{"compound": "fluorinated α-Al2O3(0001) with 10.2×10¹⁴ F/cm²", "system": "ligand transfer F* + Zn(C2H5)2 → C2H5* + ZnF(C2H5), which hands C2H5 to a top Al atom (originally bonded to 2 O and 2 F), 1.37 nm² cell", "method": "r2SCAN+rVV10", "remark": "the starting site has a lower form", "Bader charge of the reacting Al atom in the activated complex [e]": 2.54, "Bader charge of the reacting F atom in the activated complex [e]": -0.84, "Bader charge of the reacting Zn atom in the activated complex [e]": 0.98, "Bader charge of the reacting C atom in the activated complex [e]": -0.74}
{"compound": "H-covered AlN(0001)", "system": "reaction N2H4(g) + H* → N2H3* + H2(g) (exchange with a surface group; the molecule's H atom bonds to the surface group's H atom, and the rest of the molecule stays on the surface) at a surface Al atom, H on three top atoms in four, 1.00 nm² cell", "method": "r2SCAN+rVV10", "remark": "charges from the smooth valence density", "atoms-in-molecules (Bader) charge on the reacting aluminum in the activated complex [e]": 2.39, "atoms-in-molecules (Bader) charge on the reacting nitrogen in the activated complex [e]": -1.08}
{"compound": "clean (110) surface of W", "system": "reaction AlHMe2 → AlMe2* + H* (dissociative adsorption), 1.13 nm² cell", "method": "r2SCAN+rVV10", "net charge of the reacting Al atom from Bader analysis of the transition state [e]": 1.97, "net charge of the reacting H atom from Bader analysis of the transition state [e]": -0.51}
{"compound": "α-cristobalite SiO2(101) with 4.9 Q3 silanols (single Si-OH) per nm²", "system": "reaction O-AlMe(OiPr)* + OH → O-Al(OH)(OiPr)* + Me (ligand's substitution by a radical; following O-H* + AlMe2(OiPr) → O-AlMe(OiPr)* + CH4; the grafted Al is bonded to one O and one OH of the surface), 1.63 nm² cell", "method": "r2SCAN+rVV10", "remark": "the saddle may be that of another motion", "net charge of the reacting Al atom from Bader analysis of the transition state [e]": 2.56, "net charge of the reacting C atom from Bader analysis of the transition state [e]": -0.22, "net charge of the reacting O atom from Bader analysis of the transition state [e]": -1.38}